First-principles data

We ran PBEsol ΔSCF on r²SCAN+rVV10 geometries on a surface O atom (bonded to 3 Ir; 3.2 Å below the surface's top heavy atom; one of 6 alike) of clean (110) surface of IrO2 (remark: its lab check passed, but had no case like this; the thin slab distorts) and found that its core-level O 1s binding energy (from the Fermi level, calibrated to one measured line) is 531.01 eV and its core-level O 1s binding-energy shift (relative to the substrate's own line) is 0.42 eV.
When the gas-phase reaction Cr(acac)3 + H2O → Cr(OH)(acac)2 + Hacac (acac: acetylacetonato) is calculated with r²SCAN-D4//PBE0-D3(BJ) (remark: not checked against measurements), the reaction enthalpy at 298 K is 130.3 kJ/mol.
We ran harmonic transition-state theory on optB88-vdW//rev-vdW-DF2 on the reaction CH3OH* → CH3* + OH* on Co/Si-terminated CoSi(100) (remark: the same calculation in rev-vdW-DF2 missed its lab check on barriers) and found that its log10 of the forward rate constant in s⁻¹ (200 °C) is 0.2, its log10 of the forward rate constant in s⁻¹ (300 °C) is 2.6, its log10 of the forward rate constant in s⁻¹ (400 °C) is 4.3, its log10 of the backward rate constant in s⁻¹ (300 °C, per site at unit coverages) is -6.3 and its log10 of the reaction probability per collision from the gas (300 °C) is -6.7.
We ran HSE06 hybrid DFT on C on the N site (C_N) in w-aluminum nitride (charge +1, spin 1, about C1 symmetry, nucleus: Al with 3 N at 1.85 Å and 1 C at 2.15 Å, 2.15 Å from the atom with the most spin) and found that its quadrupole coupling eQVzz/h of ²⁷Al is 18.4 MHz, its field-gradient asymmetry η is 0.02, its net spin on the atom (in its Voronoi cell) is 0.073 electrons, its net s spin on the atom (in its PAW sphere) is -0.002 electrons, its net p spin on the atom (in its PAW sphere) is 0.027 electrons and its net d spin on the atom (in its PAW sphere) is 0.018 electrons.
We ran HSE06-D3(BJ)//r²SCAN+rVV10 with a CCSD(T) cluster correction on the reaction O-H* + AlMe3 → O-AlMe2* + CH4 (first ligand exchange) on a-SiO2 surface with an areal OH density of 4.1 × 10¹⁴ cm⁻² (cell area 1.45 nm²) (remark: r2SCAN+rVV10 missed its lab check on barriers; one patch of a glass that a learned potential made) and found that its activation barrier (from the adsorbed state) is 0.36 eV, its transition-state energy (relative to the separated reactants) is -0.77 eV and its reverse barrier (from the adsorbed products) is 1.83 eV.
We ran r²SCAN+rVV10//rev-vdW-DF2 on CH3Cl* → CH3* + Cl* on the Al-terminated Al3Ti(110) surface (remark: not checked against measurements) and found that its reaction energy (each species adsorbed separately) is -1.50 eV.
We ran ωB97M-V//PBE0-D3(BJ) on the gas-phase reaction Ca(dmap)2 + H2O → Ca(OH)(dmap) + Hdmap (dmap: 1-dimethylamino-2-propoxo) (remark: not checked against measurements; the saddle lies below the separated products; the reactants first form a complex; the barrier from the reactants' complex may be much higher) and found that its activation enthalpy at 298 K (one step, from separated reactants) is -95.1 kJ/mol, its Gibbs energy of activation at 298 K and 1 bar (one step, from separated reactants) is -46 kJ/mol, its Gibbs energy of activation at 500 K and 1 bar (one step, from separated reactants) is -12 kJ/mol and its Gibbs energy of activation at 700 K and 1 bar (one step, from separated reactants) is 22 kJ/mol.
When an In atom (bonded to 5 O; 2.60 Å from the defect) at interstitial H (charge -1; as a hydroxyl; nearest metals In at 2.6 Å, Zn at 2.6 Å, In at 2.7 Å, Zn at 2.7 Å and In at 2.8 Å) in amorphous In-Ga-Zn oxide (In:Ga:Zn = 5:1:6) is calculated with r2SCAN meta-GGA (remark: such values missed their lab check, which had only other elements; a learned potential made the glass; the structure isn't a minimum in HSE06; it may ionize in a larger cell; metals trap two of the electrons, and in HSE06 such forms are almost never as stable as charge +1; the sign means little, as η is near 1), the quadrupole coupling C_Q of ¹¹⁵In is 279 MHz and the field-gradient asymmetry η is 0.90.
When the gas-phase dissociative electron attachment e⁻ + Si(CF3)3 → Si(CF3)2 + CF3⁻ is calculated with PBE0-D3(BJ)//ωB97X-D3(BJ) (remark: not checked against measurements), the thermochemical threshold energy at 0 K is 0.88 eV.
When the homogeneous gas reaction in which SiH(CH3)3 and AlCl3 swap ligands to yield SiHCl(CH3)2 and Al(CH3)Cl2 is calculated with ωB97M-V//ωB97X-D3(BJ), the Eckart tunneling factor at the highest transition state (100 °C) is 1.1, the Eckart tunneling factor at the highest transition state (200 °C) is 1, the Eckart tunneling factor at the highest transition state (300 °C) is 1 and the Eckart tunneling factor at the highest transition state (400 °C) is 1.
We ran PBEsol (partly with r²SCAN force constants) + T-matrix and Boltzmann transport on W on the C site (W_C) in 3C-silicon carbide (1E20 defects/cm3 of charge +4, W shifted off its lattice site (interstitial-like, adjacent vacancy), phonon scattering by carriers not included) (remark: the same calculation in r2SCAN missed its lab check on dopants that give free carriers; the defect's scattering is probably a little low; may not be converged in the phonon mesh) and found that its lattice thermal conductivity at 300 K (with only the defect's force-constant change) is 139 W/(m K).
We ran r²SCAN+rVV10 on polar orthorhombic (Pca21) Hf0.5Zr0.5O2 with Ti on 6.25% of the cation sites ((111) film at -2% biaxial strain, one quasi-random Hf15Zr15Ti2O64 cell) and found that its effective coordination number of O is 3.4 and its mean bond length of O is 2.113 Å.
We ran rev-vdW-DF2//r²SCAN+rVV10 on the reaction Ti* + 4 F* + 3 CH4(g) → Ti vacancy + TiF(CH3)3(g) + 3 HF(g) at a top Ti atom (originally bonded to 4 O and 2 F) on fluorinated anatase TiO2(101), with 10.3 F per nm² (1.16 nm² cell) (remark: r2SCAN+rVV10 missed its lab check on which materials etch) and found that its overall reaction energy per atom removed is 9.59 eV.
When the gas-phase oxidative addition Ir(Me-amd)(CO) + NH3 → IrH(Me-amd)(NH2)(CO) (Me-amd: N,N'-dimethylacetamidinate) is calculated with transition-state theory with Eckart tunneling on PBE0-D3(BJ)//ωB97X-D3(BJ) (remark: the same calculation in ωB97M-V missed its lab check on rates; overstated, as the saddle lies below the reactants; may be far slower at low pressure), the log10 of the rate constant in cm³ molecule⁻¹ s⁻¹ (100 °C, high-pressure limit) is -9.3, the log10 of the rate constant in cm³ molecule⁻¹ s⁻¹ (200 °C, high-pressure limit) is -9.2, the log10 of the rate constant in cm³ molecule⁻¹ s⁻¹ (300 °C, high-pressure limit) is -9.4 and the log10 of the rate constant in cm³ molecule⁻¹ s⁻¹ (400 °C, high-pressure limit) is -9.7.
We ran scalar-relativistic r²SCAN on the H–I pair (neutral atoms, isolated) (lowest unrestricted SCF solution located) and found that its net number of unpaired spins (0.6 Å apart) is 0.00, its net number of unpaired spins (0.7 Å apart) is 0.00, its net number of unpaired spins (0.8 Å apart) is 0.00, its net number of unpaired spins (0.9 Å apart) is 0.00, its net number of unpaired spins (1 Å apart) is 0.00 and its net number of unpaired spins (1.1 Å apart) is 0.00.
We ran PBEsol + Landauer transport on the fcc copper (111) junction containing 3 silicon atoms per square nanometre at the interface (bottom to top, close-packed rows parallel, leads twinned) (remark: the same calculation in r2SCAN missed its lab check on sharp joins of pure metals; an idealized interface) and found that its specific resistance is 0.127 fΩ m², its mean electron reflection probability is 12.4 % and its Landauer conductance per area is 0.9762 ×10¹⁵ S/m².